Calculated properties

Compound	Symmetry	Theory	Result
ordered Cs0.5Na0.5Sn	P2_1/c	r²SCAN	volume 39.6 Å³/atom
SnTh2	P6_3/mmc	r²SCAN	bulk modulus 76 GPa
SrBaNF	R3m	r²SCAN	formation energy -2.01 eV/atom
Nb2Se3S	P3m1	r2SCAN+rVV10	density 5.82 g/cm³; energy above competing phases 8 meV/atom; cohesive energy 5.18 eV/atom; states at Fermi level 0.40 per eV per atom